DFT results

Q: What does DD-RSH-CAM+SOC give for Al2 As5 B1 Ga2 in R3m, No. 160?
A: The calculated VBM–CBM gap is 0.72 eV.

Q: What does HSE06 give for Cu3 In1 O2 in R-3m, No. 166 (at 15 GPa)?
A: The calculated VBM–CBM gap is 0.00 eV.

Task: estimate the PBEsol+D3 result for Al2 La1 Si2 in P-3m1, No. 164.
Answer: calculated VBM–CBM gap 0.00 eV

Task: estimate the rev-vdW-DF2 result for Ir1 W1 in Cmmm, No. 65.
Answer: calculated VBM–CBM gap 0.00 eV